Simulation summary

When an In atom (bonded to 5 O; 3.08 Å from the defect) at interstitial H (charge +1; as a hydroxyl; nearest metals Ga at 2.2 Å, Zn at 2.3 Å, Zn at 2.4 Å, In at 3.1 Å and Ga at 3.1 Å) in amorphous InGaZnO4 of low density (4.75 g/cm³) is calculated with DFT (r2SCAN) (remark: such values missed their lab check, which had only other elements; a learned potential made the glass; includes a lasting rearrangement of the glass), the QCC C_Q for In-115 is -209 MHz and the quadrupole asymmetry parameter η is 0.85.